DFT results

DFT (PBEsol) run on rhombohedral GaAlY₂O₆ (R3, rhombohedral) finished: crystallographic density Dx = 5.807 g/cm3, average nearest-neighbor distance = 1.967 Å, a = 5.335 Å, c lattice constant = 12.90 Å, avg. NN distance at the Y site (6 neighbors) = 2.345 Å
PET-MAD-S 1.6 (machine-learned potential) run on rhombohedral ordered CdS₀.₆Se₀.₄ (R3m, rhombohedral), -0.75% uniaxial deformation along [0001] finished: total energy per atom referenced to zero strain = 0.270 meV per atom, axial stress under uniaxial loading (tensile positive) = -0.433 GPa
r²SCAN+rVV10 run on rhombohedral Nb₂CN (R3̄m, rhombohedral) finished: D(E) averaged from about 0.2 eV below to about 0.2 eV above EF = 0.285 states/eV per atom, ⟨vF⟩ = 7.608 10⁵ m/s
AM05 run on bcc elemental iron finished: C12 = 180.3 GPa, C44 = 126.4 GPa, maximum local spin moment = 2.103 μB [experiment: C12 = 141 GPa (α, single crystal), C44 = 116.4 GPa (bcc, single crystal, 298 K), ordered moment = 2.18 μB (for Fe, net of 3d and 4s parts, neutron diffraction)]
DFT (PBEsol) run on MgZn3S3Se (R3m), +1.5% uniaxial strain along [1-100] finished: hole eff. mass (directional harmonic avg.) = 0.378 m0, total energy per atom referenced to zero strain = 1.067 meV per atom, axial stress under uniaxial loading (tensile positive) = 1.190 GPa
DFT (PBE) run on cubic Nb₂C (niobium hemicarbide) (Fd3̄m, cubic) finished: D(E) averaged from about 0.4 eV below to about 0.4 eV above EF = 0.713 states/eV per atom
DFT (PBE) run on HfZrTi2Si8 (Cm), at 6 GPa finished: a = 7.149 Å, b-axis lattice constant = 7.166 Å, c lattice constant = 7.173 Å, crystallographic density Dx = 5.507 g/cm3, average nearest-neighbor distance = 2.510 Å, shortest Zr–neighbor distance in the first coordination shell = 2.649 Å
HSE06 hybrid DFT run on In₃BiSe₂Te₄, 2D slab (remark: doubtful) finished: conduction band minimum below the vacuum level = 4.7 eV
DFT (PBE) run on AlB2-type hafnium diboride (P6/mmm, hexagonal) finished: D(E) averaged from about 0.2 eV below to about 0.2 eV above EF = 0.097 states/eV per atom
MACE-MPA-0 (machine-learned potential) run on tetragonal Na₃LaBa₂O₆ (P4/mmm, tetragonal) finished: lowest q = 0 optical phonon frequency ν_opt (minus sign if imaginary) = -74.17 cm^-1
HSE06@PBE run on orthorhombic Hf₂GeSiO₈ (Cmm2, orthorhombic) finished: calculated minimum direct band gap = 4.693 eV
DFT (PBE) run on orthorhombic Zr₂HfBa₃O₉ (Cmmm, orthorhombic), (001) biaxial strain, ε = -1.5% finished: effective mass of electrons = 0.46 m0